(110) Rb₂ClI surface (P4/mmm), 11.7 Å film by HSE06@PBE => computed minimum direct energy gap 4.526 eV
tetragonal HfO₂ by r2SCAN => computed minimum direct energy gap 5.249 eV [measured: HfO2 (phase not stated): smallest direct gap = 5.9 eV]
(001) B1 NaF surface, 11.6 Å film by HSE06@PBE => computed minimum direct energy gap 7.756 eV [measured: bulk NaF (NaCl structure, Fm-3m): band gap = 11.6 eV]
(112̄0) CdZn₂SSe₂ surface (P3m1), 10.1 Å film by HSE06 => computed minimum direct energy gap 2.789 eV